Calculated properties

* Cs2TeBr6 [Fm-3m], on the lattice of Cs2TeI6: HSE06 hybrid DFT theoretical smallest direct gap 3.246 eV, elastic constant C11 4.59 GPa, elastic constant C12 0.08 GPa, elastic constant C44 -0.56 GPa
* F6InLi2Na [R3]: DFT (PBEsol) theoretical smallest direct gap 5.242 eV
* C2H4N4 [P21/c], at 0.5 GPa: r2SCAN+D3(BJ) theoretical smallest direct gap 5.288 eV
* K2LaO4Y [P2/m]: SCAN0 theoretical smallest direct gap 6.103 eV, median energy of the optical transitions 11.74 eV
* In2Te2S3 [C2/m]: HSE06+D3 theoretical smallest direct gap 1.374 eV, hole mass (harmonic mean over directions) 0.250 m_e
* Al2Ga2SSe3 [P3m1], under 4 GPa: r2SCAN+D3(BJ) theoretical smallest direct gap 2.068 eV
* Ba2Au4Sn2SeS5Te2 [P1]: WC theoretical smallest direct gap 0.765 eV
* C18H4Br4N4S4 [P-1], under 2 GPa: r2SCAN+D3(BJ) (remark: doubtful: the cell isn't fully relaxed) theoretical smallest direct gap 1.325 eV